Computed values

Al11Ba3 (Immm, No. 71) by r2SCAN -> CIE 1976 lightness 84, CIE 1976 a* coordinate 0.00, b* (CIELAB color) -1, C* 1
Ni8As (I4/mmm, No. 139) by r2SCAN -> CIE 1976 lightness 85, CIE 1976 a* coordinate -1, b* (CIELAB color) 4, C* 4